Computed values

crystal & case & method & remark & enthalpic barrier at 298 K from infinitely separated reactants along the singlet reaction path [kJ/mol] \\
\hline
gas-phase protolysis Ir(MeCp)(cod) + N2H4 → Ir(NH2NH)(cod) + MeCpH & MeCpH: 1-methylcyclopentadiene, cod: 1,5-cyclooctadiene & r2SCAN-D4//ωB97X-D3(BJ) & the same calculation in ωB97M-V missed its lab check on activation energies; the saddle lies below the separated products & 83.3 \\